First-principles data

Calculations on lanthanum silver cadmium antimonide (LaAgCdSb2) (P3m1) (strained +4.5% in shear between [11-20] and [1-100]) with DFT-PBEsol yield a lowest zone-center optical phonon frequency (negative if imaginary) of 41.91 cm-1.